Calculated properties

a-Al2O3 with OH (reconstructed), OH → F at 3.6 nm⁻², recoil ejection of AlF from the surface, outward kick normal to the surface on all of AlF including shared ligands, 4 Al-O and 1 F-Al bonds to the surface, Al 2.39 Å below the highest atom, A = 1.11 nm², T = 0 K
functional: r2SCAN+rVV10 on r2SCAN geometries
remark: not checked against measurements; a learned potential made the glass
frozen-atom removal energy (to take neutral AlF far away with every atom frozen): 14.00 eV

hydroxylated m-HfO2(-111) slab with 2.3 singly coordinated and 2.3 bridge-bonded OH groups per nm² of surface, C atom (bonded to 3 H and F) of intact adsorbed CH3F, surface coverage 0.76 nm⁻²
functional: r2SCAN on r2SCAN+rVV10 geometries
remark: less sure, as electrons probably drifted into a level that the hole pulls down
Bader charge of C (with the core hole, counting its charge): -0.52 e
adsorbate's gain of Bader electrons with the core hole (which overstates the charge transfer): 0.16

OH/H-terminated Si(100)-(2×1) (one of each per dimer, all OH on the same side of the dimer row), surface O atom (bonded to Si, and to Si of the adsorbate; 0.1 Å below the adsorbate-free surface's top heavy atom; one of 2 alike) beside the adsorbed product of the step O-H* + O-SiH2Cl* → (O)2SiH2* + HCl (earlier: SiH2Cl2 binds at O-H and loses Cl as HCl), surface coverage 0.85 nm⁻²
functional: r2SCAN+rVV10
remark: the surface is metastable, as it has a lower form; the product may have lower forms
bond length O-Si: 1.66 Å
bond length O-Si (to the adsorbate): 1.64 Å

W replacing Ga, plus added H, near the interface of an amorphous SiO2 layer on amorphous InGaZnO4, z = 0.3 Å into amorphous InGaZnO4, with z = 0 at interface 1
functional: TASK
remark: one site in one model; a metastable level in HSE06; the glass itself may hold the carrier; the passivant doesn't stay bonded at the defect; includes a wider rearrangement of the stack; not checked against measurements
transition level above valence band of amorphous InGaZnO4 (+1/0): 2.38 eV

wurtzite aluminum nitride (P6_3mc, #186), nitrogen–aluminum divacancy, net spin moment: 0 μB for charge 0, 1 μB for charge -1
functional: HISS
remark: a lower electronic state was found; such barriers missed their lab check, and real ones can be far lower
classical capture barrier from the configuration-coordinate curves (electron capture at charge 0): 1.32 eV
Marcus capture barrier (electron capture at charge 0): 0.87 eV

carbon (Fd-3m, #227), Os substitutional, charge +1, spin 1/2, about D2d symmetry, nucleus: C with 4 C at 1.51 to 1.56 Å, 2.59 Å from the atom with the most spin, mean of 8 alike
functional: PBEsol on HSE06 geometries
remark: not a gapped ground state in this method
isotropic ¹³C hyperfine coupling a: 6.40 MHz
axial ¹³C hyperfine coupling b (A∥ = a + 2b): 1.07 MHz
net spin on the atom (in its Voronoi cell): 0.007 electrons

tetragonal STO, O-site vacancy neighboring Ti-site Al, charge state +2, S = 1/2, at the O site coordinated by 4 Sr and 2 Ti at an average distance of 2.49 Å, approximately C1 symmetry
functional: PBEsol on HSE06 geometries
remark: some of the distortion may be the host's own
net spin on all the Al atoms: -0.01 electrons
net spin on all the O atoms: 1.04 electrons
net spin on all the Sr atoms: -0.01 electrons
net spin on all the Ti atoms: -0.03 electrons

antiparallel CdCl2/ZrSe2 heterobilayer (CdCl2 on top) in AbC CbA stacking, stacking listed bottom to top, anions in uppercase, layers strained to a common in-plane lattice constant
functional: HSE06-D3(BJ) on r2SCAN+rVV10 geometries
remark: not checked against measurements; sensitive to the layer spacing, which this method didn't relax
energy relative to AbC AcB stacking: 92.33 meV per unit cell